| Compound | System | Method | Remark | Result |
|---|---|---|---|---|
| polar orthorhombic (Pca21) ZrO2 with Gd on 6.25% of the cation sites and compensating vacancies on 1.56% of the O sites | (111) thin film under -1% epitaxial strain, equal biaxial, one Zr30Gd2O63 SQS supercell, single-domain, Cartesian 1 along the longest lattice vector of the polar cell, 3 along +P with fluorite as the zero of polarization | DFT-PBEsol | not checked against measurements; functionals disagree widely | piezoelectric coefficient e33 -1.23 C m⁻² |
| wurtzite Al0.67Sc0.33N with Mg on 8.33% of the cation sites and Ti on 8.33% of the cation sites | stress-free, one quasi-random Al24Sc16Ti4Mg4N48 cell, single domain | DFT-PBEsol | not checked against measurements; functionals disagree widely | piezoelectric coefficient e33 4.18 C m⁻² |
| Hf0.5Zr0.5O2 in space group Pca2₁ (No. 29) | (001) thin film under -3% epitaxial strain, equal biaxial, one Hf16Zr16O64 SQS supercell, single-domain, Cartesian 1 along the longest lattice vector of the polar cell, 3 along +P with fluorite as the zero of polarization | DFT-PBEsol | not checked against measurements; functionals disagree widely | piezoelectric coefficient e33 -0.47 C m⁻² |
| Ca/Ti co-substituted wurtzite GaN with cation-site fractions of 8.33% Ca and 8.33% Ti | stress-free, Ga40Ca4Ti4N48 SQS supercell, one configuration, monodomain | DFT-PBEsol | not checked against measurements | piezoelectric coefficient e33 1.15 C m⁻²; piezoelectric coefficient e31 -0.33 C m⁻²; piezoelectric coefficient e15 -0.28 C m⁻²; effective piezoelectric stress coefficient e31,f of a clamped film -0.74 C m⁻² |
| wurtzite GaN alloyed with In at 8.33% of the cation sites | (0001) monodomain film, in-plane biaxial strain +3%, a single quasi-random Ga44In4N48 configuration | r²SCAN+rVV10 | not checked against measurements | piezoelectric coefficient e33 1.22 C m⁻²; piezoelectric coefficient e31 -0.18 C m⁻²; piezoelectric coefficient e15 -0.16 C m⁻²; effective piezoelectric stress coefficient e31,f of a clamped film -0.51 C m⁻² |
| Pca2₁ ZrO2 with 12.5% Y on cation sites and compensating vacancies on 3.12% of O sites, dopants filling adjacent cation planes perpendicular to the b axis in turn | σ = 0, Zr28Y4O62 simulation cell, monodomain, direction 1 = longest axis, direction 3 = +P defined from the fluorite structure | r²SCAN+rVV10 | not checked against measurements; the polar phase is strongly distorted; functionals disagree widely | piezoelectric coefficient e33 -0.40 C m⁻² |
| wurtzite GaN alloyed with Gd at 8.33% of the cation sites | (0001) monodomain film, in-plane biaxial strain -2%, a single quasi-random Ga44Gd4N48 configuration | r²SCAN+rVV10 | not checked against measurements | piezoelectric coefficient e33 0.70 C m⁻²; piezoelectric coefficient e31 -0.64 C m⁻²; piezoelectric coefficient e15 -0.44 C m⁻²; effective piezoelectric stress coefficient e31,f of a clamped film -0.87 C m⁻² |
| Mg/Ta co-substituted wurtzite AlN with cation-site fractions of 8.33% Mg and 4.17% Ta | stress-free, Al42Mg4Ta2N48 SQS supercell, one configuration, monodomain | hybrid DFT (HSE06) | not checked against measurements | piezoelectric coefficient e33 1.73 C m⁻²; piezoelectric coefficient e31 -0.60 C m⁻²; piezoelectric coefficient e15 -0.30 C m⁻²; effective piezoelectric stress coefficient e31,f of a clamped film -1.21 C m⁻² |